With GGA-PBEsol, we obtain for substitutional Ta on the Ti site (TaTi) in MgTiPd (P4/nmm) (1 in every 8 substituted) a density of electronic states g(E) within roughly 0.4 eV on either side of the Fermi level of 0.564 states/eV per atom.
With r²SCAN, we obtain for Ti3Ru (Fm-3m) an a-axis length of 6.313 angstrom, a calculated density of 6.459 g/cc, a mean NN distance of 2.734 angstrom and a smallest interatomic separation of 2.734 angstrom.
With WC, we obtain for substitutional In on the Y site (InY) in Y2BiO2 (I4/mmm) (1 in every 10 substituted) a density of electronic states g(E) within roughly 0.4 eV on either side of the Fermi level of 0.141 states/eV per atom.
Calculations on Ru2Ni3Al2Si3 (Amm2) with HSE yield a theoretical VBM–CBM gap of 0.0 eV.
Calculations on a ZrAsS(100) slab (Immm) (5.4-Å-thick slab) with GGA-PBEsol yield an electron work function of 3.7 eV.
With GGA-PBEsol, we obtain for Mg substituting for In in AgInSe2 (R-3m) (1 in 7) a density of electronic states g(E) within roughly 0.4 eV on either side of the Fermi level of 0.397 states/eV per atom.
Calculations on HgSnS (P3m1) with PET-OMAD-S (machine-learned potential) yield a ΔHf of -0.2 eV atom⁻¹.
With N12, we obtain for Y5Ga2Ge2 (Cm) a density of electronic states g(E) within roughly 0.4 eV on either side of the Fermi level of 0.714 states/eV per atom.